Simulation summary

Q: What does r2SCAN give for Ni6SbW [Pmm2]?
A: The energy of formation is 0.0 eV per atom.

Task: estimate the r2SCAN+U result for TlNpO(PO4) [C2/c].
Answer: mean Bader basin volume (Tl) 28.5 Å³, mean Bader basin volume (Np) 17.0 Å³, mean Bader basin volume (P) 2.9 Å³ and mean Bader basin volume (O) 15.9 Å³

Q: What does r2SCAN give for Ba2F2O [Ibam]?
A: The mean Bader basin volume (Ba) is 27.1 Å³, the mean Bader basin volume (O) is 20.7 Å³ and the mean Bader basin volume (F) is 18.4 Å³.

Q: What does r2SCAN give for MgOSc3 [Cm]?
A: The mean Bader basin volume (Sc) is 20.8 Å³, the mean Bader basin volume (Mg) is 20.8 Å³ and the mean Bader basin volume (O) is 13.3 Å³.

Q: What does r2SCAN give for ScCoH3 [Cmcm]?
A: The largest spin moment within a sphere is 0.87 μB.

Task: estimate the r2SCAN+rVV10 result for Cs2LiNaTe2 [P-4m2].
Answer: electron density of states mass 0.69 m_e, effective density of conduction states at 300 K 1.5e+19 per cm³, distance to the next conduction band 0.05 eV, hole mass 1.3 m_e, hole density of states mass 2.2 m_e and effective density of valence states at 300 K 8.4e+19 per cm³

Q: What does r2SCAN give for Y6NiRh5 [Cmmm]?
A: The wavelength (dip in reflectance) is 500 nm and the reflectance (dip in reflectance) is 34 %.

Task: estimate the r2SCAN+rVV10 result for AuBaSb [P-6m2].
Answer: reflectance (450 nm) 37 %, reflectance (550 nm) 50 %, reflectance (633 nm) 51 % and reflectance (650 nm) 50 %

Task: estimate the r2SCAN+U result for Cr3O8Zn3 [R-3m].
Answer: states at the Fermi level per eV per atom of its element (Zn 3d) 0.072, states at the Fermi level per eV per atom of its element (Cr 3d) 0.62 and states at the Fermi level per eV per atom of its element (O 2p) 0.22

Q: What does r2SCAN give for Ge4Pd4Tm3 [Immm]?
A: The field gradient Vzz (Pd) is -4.53 ×10²¹ V/m², the field gradient's asymmetry (Pd) is 0.16, the quadrupole coupling size (Pd) is 72.3 MHz and the highest NQR line (Pd) is 21.6 MHz.

Task: estimate the r2SCAN+U+rVV10 result for CoFeCl4 [P-42c].
Answer: electrons per atom (filled shells, Co 3d) 7.2, band centre from the valence band top (filled shells, Co 3d) -3.73 eV, electrons per atom (filled shells, Fe 3d) 6.2, band centre from the valence band top (filled shells, Fe 3d) -3.71 eV, electrons per atom (filled shells, Cl 3p) 5.6 and band centre from the valence band top (filled shells, Cl 3p) -2.89 eV

Q: What does r2SCAN give for Ag9La11Rh4 [Cmmm]?
A: The volume is 26 Å³ per atom.

Task: estimate the r2SCAN shifted to the HSE06 gap result for Cs2Pb(SeO3)2 [R-3m].
Answer: refractive index at long wavelengths 1.85, electronic permittivity 3.41, refractive index at 589 nm 1.89, birefringence at long wavelengths 0.115, birefringence at 589 nm 0.125 and Abbe number 31

Q: What does r2SCAN give for Au2NiZn2 [C2/m]?
A: The elastic constant (C11) is 159 GPa, the elastic constant (C12) is 128 GPa, the elastic constant (C13) is 133 GPa, the elastic constant (C22) is 174 GPa, the elastic constant (C23) is 154 GPa and the elastic constant (C33) is 169 GPa.

Q: What does r2SCAN+U+rVV10 give for Cl6Cs2LiMo [R-3m]?
A: The net moment is 0.0 μB per atom.

Task: estimate the HSE06 result for CrO6Pd2 [P-1].
Answer: calculated least direct gap 2.19 eV